Task: estimate the HSE result for scandium substituting for hafnium (site 2 of 3) in Hf3TaAl2C2 [#156] (site fraction 1/12).
Answer: density of states within about 0.4 eV of the Fermi level 0.276 states/eV per atom

Q: What does GGA-PBEsol give for a neutral native bismuth interstitial in CsMnBiCl6 [#149] (27 atoms per supercell, pure elements as reference)?
A: The formation energy is 1.6 eV.

Task: estimate the GGA-PBEsol result for ordered HfMo0.5W0.5O5 [#6].
Answer: volume 13 Å³ per atom

Q: What does GGA-PBEsol give for indium substituting for magnesium in BaMgPdZn [#160] (site fraction 1/8)?
A: The density of states within about 0.4 eV of the Fermi level is 0.553 states/eV per atom.

Q: What does rev-vdW-DF2 give for a (010) thin film of ScPdAu4 (≈9-Å-thick layer, indices in the ordered crystal's lattice basis)?
A: The density of states within about 0.2 eV of the Fermi level is 0.511 states/eV per atom.

Task: estimate the r²SCAN result for neutral titanium on the ruthenium site in TiRuAl2 [#216] (simulation box of 32 atoms).
Answer: mean outward shift of the defect site's first shell of neighbours 0.037 Å and largest shift of a host atom 0.056 Å

Task: estimate the PET-OMat-S (machine-learned potential) result for Ca4Zn4AsP3H4 [#8].
Answer: bulk modulus 57 GPa

Q: What does N12 give for ordered Sr0.5Ca1.5Al2O5 [#1] (remark: doubtful: it includes the strain energy of another functional's geometry)?
A: The energy of mixing from Ca2Al2O5 and Sr2Al2O5 in the Ima2 structure is 3.780 meV/atom.

Task: estimate the rVV10 result for a two-dimensional structure of AsP [#156] (4 ML) (remark: doubtful).
Answer: work function 5.2 eV

Task: estimate the GGA-PBEsol result for Al10As8BiP [#81].
Answer: hole mass (harmonic mean over directions) 0.235 m_e and energy of mixing from Al5As4Bi and Al5As4P in the I-4 structure 8.294 meV/atom

Q: What does GGA-PBEsol give for Ti2PdCu2 [#129]?
A: The elastic constant C33 is 260.7 GPa, the elastic constant C44 is 88.65 GPa and the Poisson's ratio (Hill average) is 0.327.

Task: estimate the SG4 result for a (001) thin film of LaIr4Ge6 (≈9-Å-thick layer, indices in the ordered crystal's lattice basis).
Answer: density of states within about 0.2 eV of the Fermi level 0.413 states/eV per atom

Task: estimate the r²SCAN+rVV10 result for the (110) surface of Zr4CoGa [P4/mcc] (9.2 Å film).
Answer: work function 3.3 eV

Q: What does GGA-PBEsol give for the (110) surface of Hf3GaN [Cmcm] (6.4 Å film)?
A: The surface energy is 2.4 J/m².

Task: estimate the r²SCAN+SOC result for gallium substituting for tin in YRh5SnP2 [#123] (site fraction 1/4).
Answer: density of states within about 0.4 eV of the Fermi level 0.435 states/eV per atom

Q: What does r²SCAN+SOC give for a La2Rh2Pd(101) slab [#127] (5.1 Å thick film)?
A: The work function is 2.8 eV.

Task: estimate the GGA-PBEsol result for Ag2In2TeSe3 [C2].
Answer: transverse speed of sound in a polycrystal 1.560 km/s and elastic Debye temperature 171.1 K

Task: estimate the HSE03 result for a (100) thin film of LaRhPdSbAs (film thickness ~9 Å, plane indexed on the ordered lattice, Ni replacing the outermost Rh atoms).
Answer: work function 4.1 eV

Task: estimate the r²SCAN result for BaMnRhP2 [#119].
Answer: density of states within about 0.2 eV of the Fermi level 0.502 states/eV per atom, shear modulus (Hill average) 52.18 GPa, Young's modulus (Hill average) 131.8 GPa, elastic constant C11 191.9 GPa, elastic constant C12 69.15 GPa and elastic constant C13 58.16 GPa

Task: estimate the HSE result for Ga substituting for Cu in Ti2Pt2NiCuAl2 [P-4m2] (1 in 4).
Answer: density of states within about 0.4 eV of the Fermi level 0.377 states/eV per atom

Task: estimate the PET-OMat-S (machine-learned potential) result for a Nb2CuAl3(10-10) slab [#194] (13.3 Å thick film).
Answer: surface energy 1.9 J/m²

Q: What does HSE give for titanium substituting for zirconium (site 2 of 3) in Zr2S3 [#163] (site fraction 1/16) (remark: doubtful: it includes the strain energy of another functional's geometry)?
A: The substitution energy is 0.4 eV.

Task: estimate the LDA result for a Ti2Ni(100) slab [#140] (11.9 Å thick film).
Answer: work function 3.3 eV

Task: estimate the MACE-MPA-0 (machine-learned potential) result for ZrMoGe [Pnma].
Answer: volume 18 Å³ per atom